crystal & space group & case & functional & remark & result \\
\hline
Rb$_6$Sn$_5$I$_6$F$_{10}$ & C2/m & - & r2SCAN+rVV10 & without LO-TO splitting & highest zone-center phonon frequency 462 cm-1 \\
LuFe2O4 & Pm & - & r2SCAN+U & - & formation energy -2.41 eV/atom \\
tetradymite-type Sb$_2$Te$_2$Se & - & - & r2SCAN+rVV10 & - & mean linear thermal expansion at 300 K 15.6 ppm/K; mean linear thermal expansion from 300 to 1000 K 15.7 ppm/K; fully quasi harmonic thermal expansion at 300 K 18.1 ppm/K; mean Gruneisen parameter at 300 K 1.02; thermal pressure at 300 K 1.3 MPa/K; zero point swelling 0.28 % of volume \\
digallium pentatelluride (Ga$_2$Te$_5$) & I4/m & temp. 300 K & r2SCAN+rVV10 & - & median free path (heat carriers) 55 nm; median speed (heat carriers) 1.6 km/s; median lifetime (heat carriers) 33 ps \\
MgZn$_7$O$_8$ & P3m1 & - & r2SCAN & signs depend on the cell's orientation & second-harmonic coefficient (d33) -15.7 pm/V; second-harmonic coefficient (d31) 5.78 pm/V; second-harmonic coefficient (d22) -0.93 pm/V \\
Zn$_2$VN$_3$ & Cmc2$_1$ & temp. 600 K & r2SCAN & - & lattice thermal conductivity within one 100 nm grain (a) 5.7 W/(m K); lattice thermal conductivity within one 100 nm grain (b) 5.8 W/(m K); lattice thermal conductivity within one 100 nm grain (c) 6.7 W/(m K) \\
ScNbSi$_2$O$_8$ & I$\bar{4}$m2 & hole transport & HSE06 + SOC & - & Seebeck coefficient at 300 K (doping 1e+18 per cm³) 634 μV/K; Seebeck coefficient at 300 K (doping 1e+19 per cm³) 436 μV/K; Seebeck coefficient at 300 K (doping 1e+20 per cm³) 242 μV/K; Seebeck coefficient at 300 K (doping 1e+21 per cm³) 91 μV/K \\
sodium orthoborate (Na$_3$BO$_3$) & P2$_1$/c & conduction electrons & HSE06 + SOC & - & Seebeck coefficient at 600 K (doping 1e+18 per cm³) -498 μV/K; Seebeck coefficient at 600 K (doping 1e+19 per cm³) -302 μV/K; Seebeck coefficient at 600 K (doping 1e+20 per cm³) -127 μV/K \\
SnV$_3$O$_8$ & P1 & - & r2SCAN+U & - & mean on site force constant (Sn) 391 N/m; mean on site force constant (V) 370 N/m; mean on site force constant (O) 221 N/m \\
FeTiSbO$_6$ & P4$_2$nm & - & r2SCAN+U and HSE06 & - & strongest infrared line 233 cm-1; strongest infrared line's intensity 1798 km/mol; total infrared intensity 12360 km/mol; highest polar longitudinal frequency 795 cm-1 \\
aluminum selenide (Al$_2$Se$_3$) & Cc & - & r2SCAN+rVV10 & - & mean phonon frequency (Al) 311 cm-1; mean phonon frequency (Se) 147 cm-1 \\
ZnBeS$_2$ & I$\bar{4}$2d & - & r2SCAN & signs depend on the cell's orientation & piezoelectric stress coefficient (e14) 0.00 C/m²; piezoelectric stress coefficient (e36) -0.03 C/m² \\